ordered NiGe0.5Si0.5 [Pmc2_1], -0.5% (010) biaxial strain
functional: PBEsol
N(E) within ~0.2 eV of EF: 0.278 states/eV per atom
E_strained − E_unstrained: 0.549 meV/atom
average in-plane stress (tensile positive): -1.338 GPa

Co3NiSi4 [R3], uniaxially strained by -3% along [1-100]
functional: PW91
N(E) within ~0.2 eV of EF: 0.396 states/eV per atom